First-principles data

Task: estimate the r2SCAN+rVV10 result for hexagonal BTe (P6$_3$/mmc).
Answer: calculated energy gap 1.2 eV

Task: estimate the DFT (r2SCAN) result for Mn4CoGe3 (P-31m).
Answer: calculated energy gap 0.0 eV

Task: estimate the r2SCAN+rVV10 result for RbTb2AsTe2 (P-3m1) (remark: 4f levels left out).
Answer: calculated energy gap 0.5 eV

Q: What does hybrid DFT (HSE06) give for Tl2WO4 (P212121)?
A: The calculated energy gap is 4.2 eV.

Task: estimate the PBE0 result for Ca3MgO4 (Cmmm).
Answer: calculated energy gap 6.4 eV

Task: estimate the DFT (r2SCAN) result for monoclinic Ca$_8$As$_2$S$_5$ (P2$_1$/c).
Answer: calculated energy gap 1.4 eV

Task: estimate the HSE06 with spin-orbit coupling result for orthorhombic BiSn$_2$Pt$_3$Hf$_2$Lu (Imm2).
Answer: calculated energy gap 0.9 eV

Q: What does hybrid DFT (HSE06) give for Li4CaLa2Al2N6 (C2/m)?
A: The calculated energy gap is 3.0 eV.

Q: What does DFT-LDA give for trigonal BaK$_2$O$_2$ (P$\bar{3}$m1)?
A: The calculated energy gap is 2.5 eV.

Task: estimate the hybrid DFT (HSE06) result for ZnRh4O8 (Imm2).
Answer: calculated energy gap 0.5 eV

Task: estimate the hybrid DFT (HSE06) result for orthorhombic TcNaO$_4$ (Cmcm).
Answer: calculated energy gap 4.9 eV

Task: estimate the hybrid DFT (HSE06) result for tetragonal NbCsTeO$_6$ (P4$_1$22).
Answer: calculated energy gap 3.8 eV

Task: estimate the r2SCAN+D4 result for triclinic NbTeSeBr$_2$ (P$\bar{1}$).
Answer: calculated energy gap 1.1 eV

Q: What does DFT (r2SCAN) give for Mg2SnSiN4 (I-42m)?
A: The calculated energy gap is 1.8 eV.

Q: What does r2SCAN+rVV10 give for hexagonal GaZn$_2$Pt (P6$_3$/mmc)?
A: The calculated energy gap is 0.0 eV.

Q: What does DFT (r2SCAN) give for triclinic Nb$_4$LiO$_8$ (P$\bar{1}$)?
A: The calculated energy gap is 0.0 eV.